First-principles data

LaMg2Co (Cmcm) | r2SCAN meta-GGA | calculated energy band gap 0.00 eV
hexagonal EuSnSi₃O₉ (P-6c2) | HSE06 hybrid DFT | calculated smallest direct gap 2.29 eV
tetragonal Sr₂Mg₄InSn₃ (P-4m2) | r2SCAN meta-GGA | reflectivity (450 nm) 56 % | reflectivity (550 nm) 50 % | reflectivity (633 nm) 41 % | reflectivity (650 nm) 41 %
tetragonal NbRhPtCu (I-4m2) | r2SCAN meta-GGA | V/N 14.5 A^3/atom
monoclinic Sc₃O₂Se₂ (C2/m) | r2SCAN meta-GGA | λ at the reflectance dip 610 nm | reflectance R(λ_dip) 11 %
orthorhombic Ca₃In₂Ga₉ (Immm) | r2SCAN meta-GGA | plasma energy 5.16 eV | root-mean-square Fermi velocity 8.20 ×10⁵ m/s | ρ·λ 16.3 ×10⁻¹⁶ Ω m² | lowest free-carrier plasma energy 4.65 eV | maximum plasma frequency 5.59 eV | ρ_0λ along the best axis 15.0 ×10⁻¹⁶ Ω m²
Ag8InGa4 (C2/m) | r2SCAN meta-GGA | V/N 17.4 A^3/atom
cubic CuHf₄S₈ (F-43m) | r2SCAN meta-GGA | L* 65 | a* coordinate in CIELAB color space -11 | yellowness (b*) 4 | CIELAB chroma 12